DFT results

We ran PBE on Ti2PdNiSi2 (space group P21/m) and found that its ⟨d⟩ from the Pd site to its 4 NNs is 2.472 angstrom.